DFT results

1. W5Mo7 in C2/m, Mn_{W} (next to 6 Mo and 2 W), 1 in 15: HISS (remark: doubtful) total magnetic moment per cell 3.342 Bohr magnetons
2. Ga6Al2P3As5 in Pm, Ga_{Al}× (site 1 of 2), 32-atom cell: PBEsol+D3 calculated largest spacing between adjacent energy levels near the Fermi level 1.117 eV, calculated electronic gap between occupied and empty levels 1.117 eV
3. Li2TaO3 in Fddd, Cd_{Li} (site 1 of 2), 12.5% Cd: HSE06 calculated largest spacing between adjacent energy levels near the Fermi level 2.727 eV
4. TlOCl in Pmmn, freestanding sheet, 1 layer: r2SCAN+rVV10 electron affinity χ 6.38 eV
5. Hf3TaSb4 in R3: r2SCAN bulk modulus B 126 GPa
6. Cr2CoGaO6 in R3: TASK (remark: doubtful: the moment doesn't fit the electron count, so bands are partly filled on this k-mesh) maximum local spin moment 3.029 Bohr magnetons
7. Ta2VRu5 in Pbam: PET-OMat-S (machine-learned potential) (remark: without LO-TO splitting) top zone-centre optical mode 255 cm^-1
8. CuGeO3, Li_{Cu} in a sheet, 1 in 6: r2SCAN cell parameter a 2.918 Å, b lattice parameter 11.12 Å, thickness excluding van der Waals radii 6.295 Å, average of the 4 shortest interatomic distances from the doping site 2.024 Å, relative change in area per atom -0.057 %
9. BaGaAlTe4 in P4/nbm: HSE06 calculated direct gap E_g,dir 1.762 eV
10. Sr2Ca6Ir in Fm-3m, Zr substituting for Ca, 1 in 24: BLYP electronic density of states near the Fermi level (within about 0.4 eV) 0.866 states/eV per atom
11. LiRuF6 in P312, neutral He interstitial, 24-atom cell: r2SCAN total magnetic moment per cell 9 Bohr magnetons, maximum local spin moment 2.171 Bohr magnetons
12. HfTi2Ni2Si3 in Pm, v_{Ni}× (3-fold site), 32-atom cell: HISS electronic density of states near the Fermi level (within about 0.4 eV) 0.495 states/eV per atom